Calculated properties

We ran DFT-HSE06 on ordered KTe0.5Se1.5 (P21/c) and found that its calculated band gap is 2.5 eV.
We ran r2SCANh on MoGa2O6 (P42/mnm) and found that its calculated band gap is 1.9 eV.
When ordered Ba0.875Sr0.125Cu2O2 (I-42m) is calculated with r2SCANh, the calculated band gap is 2.4 eV.
When Al3Tl5Se8 (P-42m) is calculated with DFT-HSE06, the calculated band gap is 1.1 eV.
When pyrochlore Y2Ge2O7 (Fd-3m) is calculated with DFT-HSE06, the calculated band gap is 5.3 eV.
We ran DFT-HSE06 on TbSeO3Br (Pnma) (remark: 4f levels left out) and found that its calculated band gap is 5.5 eV.
We ran DFT-HSE06 on Ag8Ga7SbO16 (R-3m) and found that its calculated band gap is 0.0 eV.
We ran DFT-HSE06 on Bi2AsS2 (C2/m) and found that its calculated band gap is 0.7 eV.
We ran DFT-HSE06 on Sn3Bi2Te6 (R-3m) and found that its calculated band gap is 0.6 eV.
We ran DFT-HSE06 on InZn2AgTe4 (I-42m) and found that its calculated band gap is 1.5 eV.
We ran evGW0 on Ti2ZrO6 (C2/m) and found that its calculated band gap is 5.4 eV.
When Sr23PdNb4O32 (Cm) is calculated with DFT-HSE06, the calculated band gap is 1.8 eV.
When Ga2Cd2O5 (Pbca) is calculated with DFT-r2SCAN, the calculated band gap is 1.4 eV.
We ran DFT-r2SCAN on Al2Pd3Hf3 (Cmcm) and found that its calculated band gap is 0.0 eV.
When SiSeS (P21/c) (start: r²SCAN) is calculated with GW (G0W0 from r2SCAN), the calculated band gap is 4.5 eV.
We ran DFT-HSE06 on Lu24CaSr11O48 (Imm2) and found that its calculated band gap is 4.7 eV.